Crystal; Case; Functional; Remark; Result
gas-phase reaction ZnMe(iBu) → ZnHMe + Me2C=CH2; -; r²SCAN-D4//PBE0-D3(BJ); not checked against measurements; reaction enthalpy ΔHr at T = 298 K 88.7 kJ mol⁻¹
gas-phase reaction Al(Me-amd)Cl2 → Al(Me-amd)Cl + Cl; Me-amd: N,N'-dimethylacetamidinate; ωB97M(2)//PBE0-D3(BJ); not checked against measurements; reaction enthalpy ΔrH at T = 298 K 519.2 kJ mol⁻¹
addition OsO₄(g) + NH₃(g) → OsO₃(NH₂)(OH)(g); -; ωB97M-V//ωB97X-D3(BJ); not checked against measurements; "enthalpy change of the reaction at 298 K 73.8 kJ mol⁻¹; reaction Gibbs energy ΔrG at 100 °C and 1 bar 120.1 kJ mol⁻¹; reaction Gibbs energy ΔrG at 200 °C and 1 bar 132.4 kJ mol⁻¹; reaction Gibbs energy ΔrG at 300 °C and 1 bar 144.4 kJ mol⁻¹; reaction Gibbs energy ΔrG at 400 °C and 1 bar 156.2 kJ mol⁻¹"
Ru(CO)₄ + Si₂H₆ → Ru(SiH₃)₂(CO)₄ (gas phase, oxidative addition); -; PW6B95-D3(BJ)//ωB97X-D3(BJ); the same calculation in ωB97M-V missed its lab check on transition metals' reaction enthalpies; enthalpy change of the reaction at 298 K -168.6 kJ mol⁻¹